Task: estimate the r²SCAN+D4 result for Al4TeSeS2 in P3m1.
Answer: average volume per atom 25 Å3/atom

Task: estimate the DFT-r2SCAN result for ordered Zr0.5Ti0.5O2 in Pmn21 (strained +4.5% in shear between [100] and [010]).
Answer: effective mass of electrons 1.01 m_0

Task: estimate the revPBE result for HfZr3O8 in P-4m2 (+1.6% biaxial strain in the (001) plane) (remark: doubtful).
Answer: direction-averaged hole mass m_h (harmonic mean) 1.430 m_0

Task: estimate the DFT (LDA) result for Al2BiLaO6 in R32.
Answer: calculated band gap E_g 2.8 eV